| compound | space group | method | result |
|---|---|---|---|
| PtAu<sub>2</sub>Sb<sub>6</sub> (platinum gold antimonide) | #162 | r²SCAN+rVV10 | interband imaginary permittivity ε″ at 3 eV 14; interband imaginary permittivity ε″ at 5 eV 5.6 |
| YAu<sub>2</sub>Sb (yttrium gold antimonide) | #160 | DFT-r2SCAN | interband imaginary permittivity ε″ at 3 eV 14; interband imaginary permittivity ε″ at 5 eV 6.8 |
| Er<sub>2</sub>Ru<sub>3</sub>Ge<sub>5</sub> (erbium ruthenium germanide) | #72 | DFT-r2SCAN | interband imaginary permittivity ε″ at 0.5 eV 25; interband imaginary permittivity ε″ at 0.75 eV 31; interband imaginary permittivity ε″ at 1 eV 25; interband imaginary permittivity ε″ at 1.25 eV 17; interband imaginary permittivity ε″ at 1.5 eV 19; interband imaginary permittivity ε″ at 2 eV 15 |
| Mg<sub>2</sub>ZnSi<sub>2</sub> (magnesium zinc silicide) | #2 | DFT-r2SCAN | interband imaginary permittivity ε″ at 3 eV 32; interband imaginary permittivity ε″ at 5 eV 6.1 |
| Cu<sub>6</sub>Au<sub>5</sub>Ga intermetallic | #65 | DFT-r2SCAN | interband imaginary permittivity ε″ at 3 eV 7.8; interband imaginary permittivity ε″ at 5 eV 5.2 |
| Zn<sub>3</sub>Cr<sub>3</sub>O<sub>8</sub> (zinc chromium oxide) | #166 | r²SCAN+U | interband imaginary permittivity ε″ at 0.5 eV 10; interband imaginary permittivity ε″ at 0.75 eV 1.5; interband imaginary permittivity ε″ at 1 eV 1.4; interband imaginary permittivity ε″ at 1.25 eV 1.3; interband imaginary permittivity ε″ at 1.5 eV 0.66; interband imaginary permittivity ε″ at 2 eV 0.40 |
| CrIrAl2 | Fm-3m | DFT-r2SCAN | interband imaginary permittivity ε″ at 3 eV 13; interband imaginary permittivity ε″ at 5 eV 8.0 |
| Cu<sub>2</sub>GeF<sub>6</sub> | #136 | DFT-r2SCAN | interband imaginary permittivity ε″ at 0.5 eV 0.97; interband imaginary permittivity ε″ at 0.75 eV 0.93; interband imaginary permittivity ε″ at 1 eV 0.90; interband imaginary permittivity ε″ at 1.25 eV 0.89; interband imaginary permittivity ε″ at 1.5 eV 0.90; interband imaginary permittivity ε″ at 2 eV 0.92 |
| Zr2Ti2N3 | C2/m | DFT-r2SCAN | interband imaginary permittivity ε″ at 0.5 eV 68; interband imaginary permittivity ε″ at 0.75 eV 41; interband imaginary permittivity ε″ at 1 eV 29; interband imaginary permittivity ε″ at 1.25 eV 23; interband imaginary permittivity ε″ at 1.5 eV 19; interband imaginary permittivity ε″ at 2 eV 19 |
| Ba<sub>3</sub>Al<sub>2</sub>Ge<sub>2</sub> (barium aluminum germanide) | #71 | DFT-r2SCAN | interband imaginary permittivity ε″ at 3 eV 13; interband imaginary permittivity ε″ at 5 eV 5.7 |
| Sc<sub>4</sub>Ru<sub>3</sub>Al intermetallic | #123 | DFT-r2SCAN | interband imaginary permittivity ε″ at 3 eV 15; interband imaginary permittivity ε″ at 5 eV 9.6 |
| Y<sub>3</sub>Ni<sub>2</sub>Zn<sub>9</sub> intermetallic | #71 | DFT-r2SCAN | interband imaginary permittivity ε″ at 3 eV 8.5; interband imaginary permittivity ε″ at 5 eV 7.1 |
| La<sub>8</sub>CuSn<sub>2</sub> intermetallic | #12 | DFT-r2SCAN | interband imaginary permittivity ε″ at 0.5 eV 85; interband imaginary permittivity ε″ at 0.75 eV 56; interband imaginary permittivity ε″ at 1 eV 40; interband imaginary permittivity ε″ at 1.25 eV 33; interband imaginary permittivity ε″ at 1.5 eV 30; interband imaginary permittivity ε″ at 2 eV 19 |
| YZnSi | P63/mmc | DFT-r2SCAN | interband imaginary permittivity ε″ at 3 eV 12; interband imaginary permittivity ε″ at 5 eV 10 |
| Ca<sub>3</sub>Rh intermetallic | #63 | r²SCAN+rVV10 | interband imaginary permittivity ε″ at 0.5 eV 40; interband imaginary permittivity ε″ at 0.75 eV 36; interband imaginary permittivity ε″ at 1 eV 32; interband imaginary permittivity ε″ at 1.25 eV 23; interband imaginary permittivity ε″ at 1.5 eV 15; interband imaginary permittivity ε″ at 2 eV 11 |
| Pd<sub>3</sub>AuP<sub>8</sub> (palladium gold phosphide) | #148 | DFT-r2SCAN | interband imaginary permittivity ε″ at 0.5 eV 5.9; interband imaginary permittivity ε″ at 0.75 eV 6.8; interband imaginary permittivity ε″ at 1 eV 11; interband imaginary permittivity ε″ at 1.25 eV 24; interband imaginary permittivity ε″ at 1.5 eV 27; interband imaginary permittivity ε″ at 2 eV 23 |
| Ti<sub>3</sub>Ta<sub>2</sub>B<sub>6</sub> (titanium tantalum boride) | #65 | DFT-r2SCAN | interband imaginary permittivity ε″ at 0.5 eV 44; interband imaginary permittivity ε″ at 0.75 eV 22; interband imaginary permittivity ε″ at 1 eV 21; interband imaginary permittivity ε″ at 1.25 eV 22; interband imaginary permittivity ε″ at 1.5 eV 21; interband imaginary permittivity ε″ at 2 eV 17 |
| Ba<sub>4</sub>MgAg intermetallic | #123 | DFT-r2SCAN | interband imaginary permittivity ε″ at 0.5 eV 31; interband imaginary permittivity ε″ at 0.75 eV 26; interband imaginary permittivity ε″ at 1 eV 28; interband imaginary permittivity ε″ at 1.25 eV 24; interband imaginary permittivity ε″ at 1.5 eV 14; interband imaginary permittivity ε″ at 2 eV 7.1 |
| Ca<sub>3</sub>PtIn<sub>3</sub>Ge<sub>2</sub> (calcium platinum indium germanide) | #189 | DFT-r2SCAN | interband imaginary permittivity ε″ at 0.5 eV 4.7; interband imaginary permittivity ε″ at 0.75 eV 11; interband imaginary permittivity ε″ at 1 eV 17; interband imaginary permittivity ε″ at 1.25 eV 24; interband imaginary permittivity ε″ at 1.5 eV 29; interband imaginary permittivity ε″ at 2 eV 24 |
| BaMn<sub>2</sub>Sn<sub>2</sub> intermetallic | #139 | DFT-r2SCAN | interband imaginary permittivity ε″ at 3 eV 14; interband imaginary permittivity ε″ at 5 eV 7.5 |
| Sr<sub>2</sub>ZnSbO<sub>6</sub> | #148 | DFT-r2SCAN | interband imaginary permittivity ε″ at 0.5 eV 8.8; interband imaginary permittivity ε″ at 0.75 eV 6.2; interband imaginary permittivity ε″ at 1 eV 4.0; interband imaginary permittivity ε″ at 1.25 eV 2.4; interband imaginary permittivity ε″ at 1.5 eV 1.5; interband imaginary permittivity ε″ at 2 eV 0.70 |
| Nb<sub>2</sub>Pd<sub>6</sub>Pt intermetallic | #12 | DFT-r2SCAN | interband imaginary permittivity ε″ at 3 eV 28; interband imaginary permittivity ε″ at 5 eV 7.5 |
| Pu<sub>2</sub>TcIn intermetallic | #123 | DFT-r2SCAN | interband imaginary permittivity ε″ at 3 eV 15; interband imaginary permittivity ε″ at 5 eV 10 |
| Ag<sub>2</sub>ZnGa intermetallic | #225 | DFT-r2SCAN | interband imaginary permittivity ε″ at 3 eV 8.7; interband imaginary permittivity ε″ at 5 eV 2.6 |